When ZnIn2GeN4 in Pmn2_1, no. 31 is calculated with r2SCAN+rVV10, the density ρ is 6.63 g/cc, the energy relative to competing phases is 21 meV per atom and the energy of cohesion is 4.03 eV/atom. We ran r2SCAN+rVV10 on BaAl2Ge2 in Pnma and found that its density ρ is 4.69 g/cc, its energy relative to competing phases is -120 meV per atom, its energy of cohesion is 4.07 eV/atom and its density of states at the Fermi level is 0.06 per eV per atom. When Mg5Ni9P7 in P-6 is calculated with r²SCAN, the density ρ is 5.36 g/cc, the energy relative to competing phases is 3 meV per atom, the energy of cohesion is 4.17 eV/atom and the density of states at the Fermi level is 0.48 per eV per atom. We ran r²SCAN on V15RuP64 in C2, no. 5 and found that its density ρ is 3.57 g/cc, its energy relative to competing phases is 5 meV per atom and its energy of cohesion is 4.11 eV/atom. We ran revTPSS on Ti3P-type Nb3Si in P42/n and found that its density ρ is 7.60 g/cc and its density of states at the Fermi level is 0.61 per eV per atom. Experiment gives it a density of 7.53 g/cm³ (Ti3P type). When Bi12NiTa3O28 in P1, no. 1 is calculated with HSEsol, the density ρ is 9.50 g/cc and the energy relative to competing phases is 64 meV per atom. When Ti3Tc2Zn in P4/mmm is calculated with r²SCAN, the density ρ is 7.43 g/cc, the energy relative to competing phases is 2 meV per atom, the energy of cohesion is 5.15 eV/atom and the density of states at the Fermi level is 0.74 per eV per atom. When Na2HgSiTe4 in I-4, no. 82 is calculated with r2SCAN+rVV10, the density ρ is 4.75 g/cc, the energy relative to competing phases is 55 meV per atom and the energy of cohesion is 2.72 eV/atom. We ran r²SCAN on Cu2InBSe4 in C2, no. 5 (non-spin-polarized) and found that its density ρ is 5.78 g/cc and its energy of cohesion is 3.66 eV/atom. When LuAG (Lu3Al5O12) is calculated with r²SCAN, the density ρ is 6.72 g/cc, the energy relative to competing phases is -22 meV per atom and the energy of cohesion is 6.81 eV/atom. When it is measured, the density is 6.67 g/cm³ (garnet). When β-As2Te3 in R-3m, no. 166 is calculated with vdW-DF-cx, the density ρ is 6.46 g/cc, the energy relative to competing phases is -11 meV per atom and the density of states at the Fermi level is 0.01 per eV per atom. When As2Te3 (monoclinic, C2/m) is measured, the density is 6.25 g/cm³. We ran r2SCAN+rVV10 on ThSiTe in I4/mmm and found that its density ρ is 8.08 g/cc, its energy relative to competing phases is 30 meV per atom, its energy of cohesion is 5.58 eV/atom and its density of states at the Fermi level is 0.20 per eV per atom. Experiment gives ThSiTe (tetragonal, P4/nmm) a density of 7.97 g/cm³ (powder, directly measured). When La11Au12GaBi16 in P-4, no. 81 is calculated with GGA-PBEsol, the density ρ is 11.30 g/cc, the energy relative to competing phases is 35 meV per atom and the density of states at the Fermi level is 0.35 per eV per atom. When La4ScTe5 in R-3m, no. 166 is calculated with r2SCAN+rVV10, the density ρ is 6.45 g/cc, the energy relative to competing phases is 29 meV per atom, the energy of cohesion is 5.08 eV/atom and the density of states at the Fermi level is 0.69 per eV per atom. When BaZnS2 in Pnma, no. 62 is calculated with r²SCAN, the density ρ is 4.45 g/cc, the energy relative to competing phases is 31 meV per atom and the energy of cohesion is 4.03 eV/atom. We ran r2SCAN+rVV10 on Na2Co(CO3)2 in R-3, no. 148 and found that its density ρ is 3.33 g/cc, its energy relative to competing phases is 5 meV per atom and its energy of cohesion is 5.30 eV/atom. When BaAu2O4 in I41/a is calculated with r2SCAN+U, the density ρ is 9.19 g/cc and the energy relative to competing phases is -227 meV per atom. When Ag8CrSn3Te4S8 in Fmm2, no. 42 is calculated with r2SCAN+rVV10, the density ρ is 5.43 g/cc, the energy relative to competing phases is 131 meV per atom and the energy of cohesion is 3.32 eV/atom. When Y2CoRu3 in R-3m, no. 166 is calculated with r²SCAN, the density ρ is 8.72 g/cc, the energy relative to competing phases is 12 meV per atom, the energy of cohesion is 5.57 eV/atom and the density of states at the Fermi level is 0.66 per eV per atom. When thortveitite-type Ca2As2O7 is calculated with r²SCAN, the density ρ is 3.59 g/cc, the energy relative to competing phases is 11 meV per atom and the energy of cohesion is 4.94 eV/atom. We ran r2SCAN+rVV10 on Zn3In2Se6 in R3, no. 146 and found that its density ρ is 5.38 g/cc, its energy relative to competing phases is 18 meV per atom and its energy of cohesion is 3.15 eV/atom. When Zn3Mo2O9 in P2_1/m, no. 11 is calculated with r2SCAN+rVV10, the density ρ is 4.42 g/cc, the energy relative to competing phases is 44 meV per atom and the energy of cohesion is 4.98 eV/atom. We ran r²SCAN on Ta8Mo in I4/mmm, no. 139 and found that its density ρ is 16.06 g/cc, its energy relative to competing phases is 17 meV per atom, its energy of cohesion is 7.74 eV/atom and its density of states at the Fermi level is 1.11 per eV per atom. When MnFeAl4 in Cmmm, no. 65 is calculated with r²SCAN, the density ρ is 4.42 g/cc, the energy relative to competing phases is 65 meV per atom, the energy of cohesion is 3.91 eV/atom and the density of states at the Fermi level is 0.29 per eV per atom.